## Ca3P2 (space group C2/m)
r²SCAN+rVV10 results
energy of formation: -1.3 eV per atom
measured: Ca3P2 (phase not stated): formation enthalpy = -120.5 kcal/mol

## Mo, at T = 600 K
r2SCAN results
cubic forces at classical thermal displacements percent of harmonic: 13
four phonon percent of heat carrying phonons scattering: 16
tunnelling percent of conductivity: 0.00